DFT results

PBEsol predicts that V₉Re₄ intermetallic (space group R-3m) has a theoretical E_gap of 0.0 eV.
PBEsol predicts that CrAu₃ intermetallic (space group I4/mmm) has a D(E) averaged from about 0.4 eV below to about 0.4 eV above EF of 0.330 states/eV per atom, a maximum local spin moment of 3.494 μB, an element-resolved orbital moment for the most magnetic element of -0.037 μB, an arithmetic mean of the Voigt and Reuss shear moduli of 50.04 GPa, a Young's modulus (Voigt–Reuss–Hill average) of 136.1 GPa and a VRH Poisson's ratio of 0.360.
PBEsol+D3 predicts that Ba₂Tl₂O₅ (barium thallium oxide) (space group Ima2) (remark: doubtful: it includes the strain energy of another functional's geometry) has a ΔEf of -1.8 eV/atom.
r2SCAN gives C₁₆H₁₀ZnN₄O₂ (space group P-1) (at 6 GPa) a directionally averaged hole effective mass (harmonic mean) of 1.568 m₀.
r2SCAN gives Al₃NbMo₄ intermetallic (space group P4/mmm) (-1% biaxial strain in the (100) plane) a volume per atom of 16 Å^3/atom.
HSE06 gives Cd₆S₂SeTe₃ (space group P3m1) (-0.8% biaxial strain in the (10-10) plane) a theoretical E_gap of 0.9 eV.
HSE06+BSE predicts that HgBe₄S₅ (mercury beryllium sulfide) (space group I-4) has a 50th-percentile optical transition energy of 6.809 eV.
MACE-MPA-0 (machine-learned potential) predicts that Pd2AuTl (space group P42/mmc) (at 6 GPa) has a volume per atom of 17 Å^3/atom.
r2SCAN+rVV10 predicts that ordered Hf₀.₅Ti₀.₅Ag₅ (space group I4/mmm) (+1% uniaxial strain along [001]) has a volume per atom of 17 Å^3/atom.
rev-vdW-DF2 gives Nb₅Te₂ (niobium telluride) (space group I4/mmm) a volume per atom of 21 Å^3/atom.
r2SCAN predicts that ordered Ag₂Si₀.₅Ge₀.₅S₃ (space group Cm) (at 8 GPa) has an electron effective mass m* of 0.48 m₀.
optB86b-vdW predicts that Fe₂Au₅Si (iron gold silicide) (space group Pbam) (remark: not the ground state) has a D(E) averaged from about 0.4 eV below to about 0.4 eV above EF of 0.873 states/eV per atom, a spin polarization near the Fermi level of -64.44 % and a maximum local spin moment of 2.911 μB.